Calculated properties

HSE06 gives O-deficient site (V_O) with 2 F added, close to the a-Al₂O₃/a-InGaZnO₄ interface (1.6 Å into the amorphous InGaZnO4 from interface 2) (remark: one site in one model; includes a wider rearrangement of the stack; a lower structure may be missing; not checked against measurements) an Eb (positive = bound) vs. 2 isolated interstitial F atoms 6.3 Å into a-InGaZnO₄, EF at the VBM of a-InGaZnO₄ of -4.18 eV, a dissociation energy into 2 separate interstitial F atoms 6.3 Å into amorphous InGaZnO₄ (positive if bound), Fermi level at midgap in amorphous InGaZnO₄ of 1.07 eV and a BE (positive if bound) vs. 2 separate interstitial F 6.3 Å into a-InGaZnO₄, EF set at the a-InGaZnO₄ CBM of 1.33 eV.